Calculated properties

α-cristobalite SiO2(101) with 4.9 single silanols per nm², band of the Hf-O stretch of O bonded to Ge and Hf (mixed with the skeletal bend at Ge bonded to four O; one mode per cell) at the reacting site after the step Ge-O-H* + Hf(NMe2)4 → Ge-O-Hf(NMe2)3* + HNMe2 (earlier: GeCl4 binds at O-H and loses Cl as HCl, then H2O replaces the grafted group's Cl with OH, releasing HCl (three times)), 1.6 nm² cell by r2SCAN+rVV10 (remark: not checked against measurements; the product may have lower forms; less sure, as it couples to atoms that were held) → out-of-plane IR intensity per cell 18 km/mol